DFT results

| formula | symmetry | system | functional | result |
|---|---|---|---|---|
| wurtzite AlN | - | complex formed by gallium incorporated on the aluminum sublattice and zirconium incorporated on the aluminum sublattice, charge 0, spin 1/2, about Cs symmetry, nucleus: N with 2 Al at 1.86 Å, 1 Ga at 1.92 Å and 1 Zr at 2.20 Å, 2.2 Å from the atom with the most spin | HSE06 hybrid DFT | a_iso(¹⁴N) -2.92 MHz; nitrogen-14 anisotropic hyperfine parameter (A∥ − a)/2 1.16 MHz; ¹⁴N nuclear quadrupole coupling constant 0.98 MHz; EFG asymmetry parameter η 0.82; N↑ − N↓ in the atom's Voronoi cell 0.047 electrons; integrated s spin density inside the atomic PAW sphere -0.001 electrons |
| wurtzite GaN | P6₃mc | complex formed by beryllium incorporated on the gallium sublattice and a vacant gallium site, charge -2, spin 1, about C1 symmetry, nucleus: N with 1 Be at 1.76 Å and 2 Ga at 1.92 to 1.93 Å, with the most spin | PBEsol on HSE06 geometries | a_iso(¹⁴N) 11.2 MHz; nitrogen-14 anisotropic hyperfine parameter (A∥ − a)/2 16.7 MHz; ¹⁴N nuclear quadrupole coupling constant 3.42 MHz; N↑ − N↓ in the atom's Voronoi cell 0.744 electrons |
| BN | F4̄3m | complex formed by carbon incorporated on the boron sublattice and a vacant boron site, charge -1, spin 1/2, about Cs symmetry, nucleus: N with 3 B at 1.47 to 1.48 Å, 2.75 Å from the atom with the most spin, mean of 2 alike | HSE06 hybrid DFT | a_iso(¹⁴N) 10.6 MHz; nitrogen-14 anisotropic hyperfine parameter (A∥ − a)/2 4.45 MHz; ¹⁴N nuclear quadrupole coupling constant -2.75 MHz; EFG asymmetry parameter η 0.05; N↑ − N↓ in the atom's Voronoi cell 0.078 electrons; integrated s spin density inside the atomic PAW sphere 0.005 electrons |